amorphous HfO<sub>2</sub> with 6.7 OH per 100 Å² of surface, reaction [C8H17O3P]H* + Hf(NMe2)4 → [C8H17O3P]Hf(NMe2)3* + HNMe2 (Hf(NMe2)4 = tetrakis(dimethylamido)hafnium) at a full inhibitor layer of octylphosphonic acid (bound by OctPO3H2 + OH* → PC8H17O3* + H* + H2O; 5.0 per nm²), 1.19 nm² cell, gas at 10 Pa
functional: transition-state theory on HSE06-D3(BJ)//r2SCAN+rVV10
remark: not checked against measurements; from a constrained structure, not a true saddle; one patch of a glass that a learned potential made; the reference layer relaxed to a lower form; with estimated vibrations
E<sub>a</sub>(from adsorbed state, 250 °C) in the Arrhenius rate law: 7.61 eV
log10(k/s⁻¹) from the adsorbed state at 250 °C: -65.8
log10 of the reactive sticking coefficient at 250 °C: -80.2

clean distorted cubic-phase TaN(100), pentakis(dimethylamido)tantalum adsorbed on a full inhibitor layer of bis(dimethylamino)dimethylsilane (bound by SiMe2(NMe2)2 → SiC4H12N* + C2H6N*; 1.3 per nm²), 1.54 nm² cell, gas at 10 Pa
functional: transition-state theory on optB88-vdW//r2SCAN+rVV10
remark: not checked against measurements; its electronic state is in doubt; the ideal slab's distortion is peculiar to this cell; with estimated vibrations
log10(equilibrium coverage) of the molecularly adsorbed species at 250 °C, as a fraction of sites and with reactions neglected: -6.1

bare (100) face of TiN, tris(methylcyclopentadienyl)yttrium adsorbed on a full inhibitor layer of butanethiol (bound by BuSH → C4H9S* + ½ H2; 5.6 per nm²), less one molecule per cell,, 1.78 nm² cell
functional: transition-state theory on rev-vdW-DF2//r2SCAN+rVV10
remark: not checked against measurements; its electronic state is in doubt; the reference layer relaxed to a lower form; with estimated vibrations
decadic logarithm of the molecular desorption rate constant in s⁻¹ at 150 °C: 12.7

amorphous Al2O3 with 7.2 OH per nm², carrying the product of O-H* + MoCp2H2 → O-MoH2(C5H5)* + CpH, reaction MoH2(C5H5)* + H2 → MoH3* + CpH, 1.11 nm² cell, gas at 10 Pa
functional: transition-state theory on HSE06-D3(BJ)//r2SCAN+rVV10
remark: not checked against measurements; a lower path may exist; a spin crossing wasn't calculated; one patch of a glass that a learned potential made; the product can fall back, so it assumes a further step that takes 1 s; the slab has a lower form
log10(r<sub>net</sub> / s⁻¹) per site at 150 °C, competing reactions neglected: -18.2
log10(r<sub>net</sub> / s⁻¹) per site at 250 °C, competing reactions neglected: -16.8
log10(r<sub>net</sub> / s⁻¹) per site at 350 °C, competing reactions neglected: -15.5
log10(r<sub>net</sub> / s⁻¹) per site at 450 °C, competing reactions neglected: -12.6

clean Ru(0001) surface, reaction Al(iBu)3 → Al(iBu)2* + iBu* (Al(iBu)3 = triisobutylaluminium) at a full inhibitor layer of aniline (bound by aniline → C6H6N* + ½ H2; 1.9 per nm²), 1.57 nm² cell
functional: r2SCAN+rVV10
remark: an unconfirmed saddle
Bader partial charge on the reacting Al atom in the transition-state structure: 2.15 e
Bader partial charge on the reacting C atom in the transition-state structure: -0.29 e

clean W(110) surface, reaction [C6H5N]H* + HfCl4 → [C6H5N]HfCl3* + HCl at a full inhibitor layer of aniline (bound by aniline → C6H6N* + ½ H2; 2.7 per nm²), less one molecule per cell,, 1.48 nm² cell, gas at 10 Pa
functional: transition-state theory on rev-vdW-DF2//r2SCAN+rVV10
remark: not checked against measurements; from a constrained structure, not a true saddle; with estimated vibrations
E<sub>a</sub>(from adsorbed state, 250 °C) in the Arrhenius rate law: 1.11 eV
log10(k/s⁻¹) from the adsorbed state at 250 °C: 2.4
log10 of the reactive sticking coefficient at 250 °C: 0.0

β-Si<sub>3</sub>N<sub>4</sub>(0001) (surface groups per nm²: 6.0 Si-H, 6.0 NH), tricarbonyl(2,3-dimethylbutadiene)ruthenium adsorbed, 1.50 nm² cell
functional: r2SCAN+rVV10
closest O···H contact, O of the molecule to H of the surface: 2.41 Å
net Bader charge on the adsorbed molecule: -0.02 e

clean Cu(111) surface, reaction Hf(NMe2)4 → C8H23HfN4* + H* (by C-H scission; Hf(NMe2)4 = tetrakis(dimethylamido)hafnium) at a full inhibitor layer of butyltrihydroxysilane (bound by Si(nBu)(OH)3 → SiC4H11O3* + ½ H2; 5.4 per nm²), 1.48 nm² cell, gas at 10 Pa
functional: transition-state theory on optB88-vdW//r2SCAN+rVV10
remark: not checked against measurements; a surface atom is drawn up, over an unknown barrier; from a constrained structure, not a true saddle; the final products' energy is unknown; the reference layer relaxed to a lower form; with estimated vibrations
log10(r<sub>net</sub> / s⁻¹) per site at 150 °C, competing reactions neglected: -31.6
log10(r<sub>net</sub> / s⁻¹) per site at 250 °C, competing reactions neglected: -26.6
log10(r<sub>net</sub> / s⁻¹) per site at 350 °C, competing reactions neglected: -23.2

amorphous SiO<sub>2</sub> with 4.1 OH per 100 Å² of surface, reaction O-H* + Ru(EtCp)2 → O-Ru(EtCp)* + EtCpH (Ru(EtCp)2 = bis(ethylcyclopentadienyl)ruthenium) at a full inhibitor layer of (dimethylamino)dimethyl(octyl)silane (bound by SiMe2(nOct)(NMe2) + H* → SiC10H23* + C2H7N; 2.8 per nm²), less one molecule per cell,, 1.45 nm² cell
functional: HSE06-D3(BJ)//r2SCAN+rVV10
remark: not checked against measurements; an unconfirmed saddle; one patch of a glass that a learned potential made; the reference layer relaxed to a lower form; the slab has a lower form
transition-state energy relative to the separated reactants: 1.43 eV
reaction barrier from the adsorbed state: 2.32 eV

(NH<sub>2</sub> + H)/Si(100)-(2×1) (1 NH<sub>2</sub> and 1 H per dimer, all NH<sub>2</sub> on the same side of the row), reaction N-H* + RuCp2 → N-Ru(C5H5)* + CpH (RuCp2 = bis(cyclopentadienyl)ruthenium), 1.18 nm² cell, gas at 10 Pa
functional: transition-state theory on r2SCAN+rVV10
remark: this method missed its lab check on sticking probabilities; a higher saddle may lie on the way; with estimated vibrations
E<sub>a</sub>(from adsorbed state, 250 °C) in the Arrhenius rate law: 2.21 eV
log10 of the pre-exponential factor for the reaction from the adsorbed state in s⁻¹ at 250 °C: 13.5
log10(k/s⁻¹) from the adsorbed state at 250 °C: -7.7
log10 of the rate constant of the reverse reaction in s⁻¹ at 250 °C: 8.6
log10 of the reactive sticking coefficient at 250 °C: -18.7

bare Mo(110), dicarbonyl(cyclopentadienyl)cobalt adsorbed, 1.12 nm² cell
functional: transition-state theory on optB88-vdW//r2SCAN+rVV10
remark: not checked against measurements; a structure isn't fully relaxed; the adsorbed molecule has a nearly broken bond
activation energy for molecular desorption from the Arrhenius equation at 250 °C: 4.21 eV
decadic logarithm of the molecular desorption rate constant in s⁻¹ at 150 °C: -30.2
decadic logarithm of the molecular desorption rate constant in s⁻¹ at 250 °C: -20.6
decadic logarithm of the molecular desorption rate constant in s⁻¹ at 350 °C: -14.1
decadic logarithm of the molecular desorption rate constant in s⁻¹ at 450 °C: -9.5

bare C54 TiSi<sub>2</sub>(001) surface, tris(acetylacetonato)ruthenium adsorbed, 1.57 nm² cell
functional: RPBE//r2SCAN+rVV10
remark: not checked against measurements; crowded by its periodic images; the adsorbed molecule has a nearly broken bond; the slab has a lower form
ΔE<sub>ads</sub> for the molecularly adsorbed state (negative = stable): -2.87 eV